KRb₃Sr₄Bi₄ (I4mm) was studied in HSE06, where its mean atomic volume equals 47.8 Å³/atom. Within r2SCAN, TiWCr₂ (Fm-3m) is found to have a mean atomic volume of 13.6 Å³/atom.